DFT results

At the r²SCAN+rVV10 level, bismuth thiophosphate (BiPS4) (P21/c, No. 14) shows an elastic modulus c11 of 26.3 GPa, an elastic modulus c12 of 12.9 GPa, an elastic modulus c13 of 20.6 GPa, an elastic modulus c22 of 48.4 GPa, an elastic modulus c23 of 9.5 GPa and an elastic modulus c33 of 50.4 GPa.
According to DFT-r2SCAN, La3Pt4Cu2 (C2/m) has an elastic modulus c46 of 9.2 GPa.
According to DFT-r2SCAN, CdP2 (Pna21) has an elastic modulus c11 of 107 GPa, an elastic modulus c12 of 47.3 GPa, an elastic modulus c13 of 44.2 GPa, an elastic modulus c22 of 91.4 GPa, an elastic modulus c23 of 45.0 GPa and an elastic modulus c33 of 88.7 GPa.
According to DFT-r2SCAN, CaIn6Ga2 (C2/m, No. 12) has an elastic modulus c44 of 11.4 GPa, an elastic modulus c55 of 12.5 GPa, an elastic modulus c66 of 18.9 GPa, an elastic modulus c15 of -1.1 GPa, an elastic modulus c25 of -0.6 GPa and an elastic modulus c35 of 0.6 GPa.
According to DFT-r2SCAN, CrRu5 (Cm, No. 8) has an elastic modulus c46 of 4.4 GPa.
According to DFT-r2SCAN, TaNi4 (I4/m, No. 87) has an elastic modulus c16 of -36.8 GPa.
At the DFT-r2SCAN level, Sr2CuAu (P21/m, No. 11) shows an elastic modulus c46 of -1.3 GPa.
According to r²SCAN+rVV10, Sr2ZnBi2 (Pbcm) has an elastic modulus c44 of 25.4 GPa, an elastic modulus c55 of 22.2 GPa and an elastic modulus c66 of 22.8 GPa.
At the DFT-r2SCAN level, merwinite (tricalcium magnesium disilicate) shows an elastic modulus c11 of 138 GPa, an elastic modulus c12 of 109 GPa, an elastic modulus c13 of 47.3 GPa, an elastic modulus c22 of 205 GPa, an elastic modulus c23 of 62.4 GPa and an elastic modulus c33 of 244 GPa.
According to r²SCAN+rVV10, PdB2S4O16 (P-1, No. 2) has an elastic modulus c24 of -24.8 GPa, an elastic modulus c25 of 10.7 GPa, an elastic modulus c26 of -15.6 GPa, an elastic modulus c34 of -9.0 GPa, an elastic modulus c35 of 10.3 GPa and an elastic modulus c36 of -4.2 GPa.
At the r²SCAN+rVV10 level, HgCd2S3 (Cc, No. 9) shows an elastic modulus c44 of 13.0 GPa, an elastic modulus c55 of 13.0 GPa, an elastic modulus c66 of 18.1 GPa, an elastic modulus c15 of 7.1 GPa, an elastic modulus c25 of -7.3 GPa and an elastic modulus c35 of -0.1 GPa.
At the r²SCAN+U level, W3O8 (P2/c, No. 13) shows an elastic modulus c46 of -7.8 GPa.
At the DFT-r2SCAN level, Zn2InGa2 (I4/mmm) shows an elastic modulus c11 of 102 GPa, an elastic modulus c12 of 45.2 GPa, an elastic modulus c13 of 32.2 GPa, an elastic modulus c33 of 126 GPa, an elastic modulus c44 of 30.1 GPa and an elastic modulus c66 of 14.7 GPa.
According to DFT-r2SCAN, CaLa2Zn (P4/mmm, No. 123) has an elastic modulus c11 of 48.8 GPa, an elastic modulus c12 of 22.3 GPa, an elastic modulus c13 of 17.0 GPa, an elastic modulus c33 of 25.7 GPa, an elastic modulus c44 of 22.3 GPa and an elastic modulus c66 of 19.0 GPa.
At the r²SCAN+rVV10 level, C8H8CdN6S2 (P21/c, No. 14) shows an elastic modulus c11 of 35.7 GPa, an elastic modulus c12 of 9.6 GPa, an elastic modulus c13 of 9.6 GPa, an elastic modulus c22 of 27.1 GPa, an elastic modulus c23 of 11.8 GPa and an elastic modulus c33 of 22.4 GPa.
According to DFT-r2SCAN, rubidium pentafluoroaluminate (Rb2AlF5) (P4/mmm, No. 123) has an elastic modulus c11 of 51.8 GPa, an elastic modulus c12 of 5.5 GPa, an elastic modulus c13 of 19.6 GPa, an elastic modulus c33 of 99.8 GPa, an elastic modulus c44 of 19.0 GPa and an elastic modulus c66 of 8.7 GPa.
According to DFT-r2SCAN, CrMnZn (Imm2, No. 44) has an elastic modulus c44 of 101 GPa, an elastic modulus c55 of 83.7 GPa and an elastic modulus c66 of 113 GPa.
According to r²SCAN+U, KFePdO4 (P2/m, No. 10) has an elastic modulus c46 of 5.7 GPa.
According to DFT-r2SCAN, CrSn3(PO4)6 (R3, No. 146) has an elastic modulus c11 of 125 GPa, an elastic modulus c12 of 22.1 GPa, an elastic modulus c13 of 42.9 GPa, an elastic modulus c33 of 84.4 GPa, an elastic modulus c44 of 34.8 GPa and an elastic modulus c14 of -4.6 GPa.
At the r²SCAN+rVV10 level, La4Bi2SbTe (P2/m, No. 10) shows an elastic modulus c11 of 96.6 GPa, an elastic modulus c12 of 29.0 GPa, an elastic modulus c13 of 43.3 GPa, an elastic modulus c22 of 97.1 GPa, an elastic modulus c23 of 43.5 GPa and an elastic modulus c33 of 81.8 GPa.
According to DFT-r2SCAN, Ti4WGa3 (I4/mmm) has an elastic modulus c11 of 256 GPa, an elastic modulus c12 of 47.6 GPa, an elastic modulus c13 of 135 GPa, an elastic modulus c33 of 175 GPa, an elastic modulus c44 of 105 GPa and an elastic modulus c66 of 15.3 GPa.
According to DFT-r2SCAN, Sr2Pd6P (C2/m) has an elastic modulus c44 of 20.4 GPa, an elastic modulus c55 of 34.6 GPa, an elastic modulus c66 of 32.6 GPa, an elastic modulus c15 of 4.3 GPa, an elastic modulus c25 of -0.5 GPa and an elastic modulus c35 of 2.9 GPa.
At the DFT-r2SCAN level, iridium (Ir) shows an elastic modulus c11 of 635 GPa, an elastic modulus c12 of 252 GPa and an elastic modulus c44 of 277 GPa. Measurements on it find a C11 of 580 GPa (fcc, 298 K), a C12 of 242 GPa (fcc, 298 K) and a C44 of 256 GPa (fcc, 298 K).
According to r²SCAN+rVV10, Sc(NO3)2(OH)·3H2O (P-1, No. 2) has an elastic modulus c24 of -7.5 GPa, an elastic modulus c25 of -2.1 GPa, an elastic modulus c26 of -1.2 GPa, an elastic modulus c34 of -11.8 GPa, an elastic modulus c35 of 6.2 GPa and an elastic modulus c36 of -0.2 GPa.